## gas-phase reaction Sn(vinyl)4 → Sn(vinyl)3 + vinyl
a collision-limit estimate on CCSD(T)//PBE0-D3(BJ) results
remark: not checked against measurements
log10 of an upper bound on the high-pressure rate constant in s⁻¹ (200 °C): -16.4
log10 of an upper bound on the high-pressure rate constant in s⁻¹ (300 °C): -10.2
log10 of an upper bound on the high-pressure rate constant in s⁻¹ (400 °C): -5.9

## the gas-phase reaction FeCpCl(CO)2 → FeCp(CO)2 + Cl
a collision-limit estimate on r2SCAN-D4//PBE0-D3(BJ) results
remark: not checked against measurements
log10 of an upper bound on the high-pressure rate constant in s⁻¹ (200 °C): -14.9
log10 of an upper bound on the high-pressure rate constant in s⁻¹ (300 °C): -9.3
log10 of an upper bound on the high-pressure rate constant in s⁻¹ (400 °C): -5.4